Computed values

Within r²SCAN, hcp Ru(11-20) roughened by 0.25 monolayer of its own atoms on random lattice sites (mean of 2 samples, 80 Å² surface cell) (remark: not checked against measurements) is found to have a share of surface-reflected electrons that conserve k∥ of 0.55 and a share of reflected electrons that change band of 0.55.
Within LAK on r2SCAN geometries, an O atom (bonded to 1 In, 1 Ga and 1 Zn at 1.85 to 2.15 Å) in amorphous In-Ga-Zn oxide (In:Ga:Zn = 2:2:1) (defect-free, quenched sample 4) (remark: such values missed their lab check; a learned potential made the glass) is found to have a C_Q(¹⁷O) of 3.82 MHz.
The etch reaction ZrF4(s) + NH3(g) → ZrF3(NH2)(g) + HF(g) of bulk crystalline ZrF4 (space group C2/c) was studied in r2SCAN+rVV10, where its energy change of the overall reaction per etched atom equals 3.85 eV.
Within optB88-vdW//rev-vdW-DF2, splitting of chemisorbed CH3CHCH2 into adsorbed CH3CCH2 and a hydrogen adatom on Al-terminated θ-CuAl2(001) (remark: the same calculation in rev-vdW-DF2 missed its lab check) is found to have an activation energy (Ea) relative to the adsorbed reactant state of 1.25 eV and a transition-state energy relative to the gas-phase reactant of 0.10 eV.